{"formula": "GaAl3N4", "sg": "R3m", "xc": "r2SCAN meta-GGA", "remark": "doubtful", "κ_ph ∥ c at 300 K [W/m-K]": 61.00}
{"formula": "ordered ZnSe0.5S0.5", "sg": "P-4m2", "case": "superlattice with 1/1 periodicity", "xc": "DFT (PBEsol)", "remark": "doubtful: two programs disagree under PBEsol", "κ_ph ∥ c at 300 K [W/m-K]": 17.02}
{"formula": "ordered Ga0.2Al0.8As", "sg": "R3m", "xc": "r2SCAN meta-GGA", "remark": "doubtful", "κ_ph ∥ c at 300 K [W/m-K]": 33.06}
{"formula": "Au2BeSiTe4", "sg": "I-4", "xc": "DFT (PBEsol)", "remark": "doubtful: two programs disagree under PBEsol", "κ_ph ∥ c at 300 K [W/m-K]": 0.743}
{"formula": "ordered Hg0.125Zn0.875S0.75Te0.25", "sg": "P3m1", "xc": "r2SCAN meta-GGA", "remark": "doubtful", "κ_ph ∥ c at 300 K [W/m-K]": 1.667}
{"formula": "Zn2Hg2BeS5", "sg": "R3m", "xc": "r2SCAN meta-GGA", "remark": "doubtful", "κ_ph ∥ c at 300 K [W/m-K]": 0.519}
{"formula": "B3N2P", "sg": "I-4m2", "case": "ε_[100] = +1.5%, uniaxial", "xc": "DFT (PBEsol)", "remark": "doubtful", "κ_ph ∥ c at 300 K [W/m-K]": 122.9}
{"formula": "Ga4ZnAs4S", "sg": "R3m", "xc": "DFT (PBEsol)", "remark": "doubtful", "κ_ph ∥ c at 300 K [W/m-K]": 16.84}
{"formula": "ordered Ga0.25Al0.75Sb", "sg": "R3m", "xc": "r2SCAN meta-GGA", "remark": "doubtful", "κ_ph ∥ c at 300 K [W/m-K]": 32.21}
{"formula": "Hf2SiS6", "sg": "P-31m", "xc": "r2SCAN+D3(BJ)", "remark": "doubtful: two programs disagree under rev-vdW-DF2", "κ_ph ∥ c at 300 K [W/m-K]": 1.768}
{"formula": "PbGe5", "sg": "P3m1", "xc": "DFT (PBEsol)", "remark": "doubtful; metallic, and in good metals electrons carry most of the heat; the lattice part leaves out scattering by electrons, so may be too high", "κ_ph ∥ c at 300 K [W/m-K]": 5.135}
{"formula": "ScLaO2S", "sg": "P4mm", "xc": "DFT (PBEsol)", "remark": "doubtful", "κ_ph ∥ c at 300 K [W/m-K]": 11.14}